First-principles data

When B4MgW (space group P6/mmm, No. 191) is calculated with DFT-r2SCAN, the hyperbolic bandwidth is 0.00 eV, the metric chroma (C*) is 10, the CIE L* is 74, the a* (+ red, − green) is 9, the color coordinate b* is 6 and the smallest eigenvalue of the plasma frequency tensor is 3.32 eV.

When KNa5Te3 (space group I-4m2, No. 119) is calculated with Pollmann-Büttner model on r2SCAN+rVV10, with the ions' screening, the direct-exciton E_B with ionic screening included is 0.1138 eV and the phonon-screened direct exciton radius is 10.9 angstrom.